At the DFT-LDA level, MoSiC2 (P-4m2, #115) (at 7.5 GPa) shows a lowest zone-centre optic mode frequency (negative when imaginary) of 195.0 cm⁻¹.
According to PET-OMat-S (machine-learned potential), RbTiBr3 (P63/mmc, #194) (-1.6% biaxial strain in the (11-20) plane) has a volume per atom of 31.0 Å3/atom.
According to PBE0, SeO2 (Pmc21) (-1.5% biaxial strain in the (100) plane) has a calculated VBM–CBM gap of 5.88 eV.
At the r2SCAN meta-GGA level, Fe2AuCo2NiGa2 (P-4m2, #115) (remark: doubtful: it relaxed to a cell whose proportions differ from the given one's by over 8%) shows a N(E) within ~0.2 eV of EF of 0.462 states/eV per atom, a spin polarization around the Fermi energy of -37.36 %, a Hill-averaged shear modulus GH of 60.08 GPa, a Young's modulus E in the Hill approximation of 160.0 GPa, an elastic constant C11 of 228.2 GPa and an elastic constant C12 of 77.80 GPa.
At the optPBE-vdW level, Hg2BeSTe2 (I-4m2, #119) shows a ΔEf of -0.16 eV atom⁻¹.
At the MS-B86bl level, In4PSb3 (I222) shows a N(E) within ~0.2 eV of EF of 0.393 states/eV per atom.
According to r2SCAN meta-GGA, BaLa2O2 (I4/mmm, #139) (+1% biaxial strain in the (110) plane) (remark: doubtful: the average over energy may be far from the value at the Fermi level itself, and can even change the other way) has a N(E) within ~0.2 eV of EF of 0.870 states/eV per atom.
According to HSE06 hybrid DFT, MnGeSe4 (C2/m, #12) (spins alternating (110) planes) has a net spin moment of 0.00 Bohr magnetons per atom.
According to PBEsol+DMFT, Co2AgAl3 (P3m1) has a long-time d-shell moment in the paramagnet (maximum over sites) of 1.348 μ_B, a largest instantaneous d-shell moment m_inst of 1.782 μ_B and a quasiparticle mass renormalisation of 3.182.
At the rev-vdW-DF2 level, MoRu5Si4 (P4/mmm, #123) (remark: doubtful: it includes the strain energy of another functional's geometry) shows a ΔEf of -0.48 eV atom⁻¹.
At the HSE06 hybrid DFT level, Cs3Tl2GaO6 (C2/m) (+1.5% biaxial strain in the (010) plane, other dimensions held) shows an electron band mass of 0.29 m₀.
According to rev-vdW-DF2, TiCo4Cu (F-43m, #216) (on the lattice of TiCo4Pt) has a N(E) within ~0.2 eV of EF of 1.384 states/eV per atom, a spin polarization around the Fermi energy of -64.74 % and a largest on-site spin moment of 1.224 μ_B.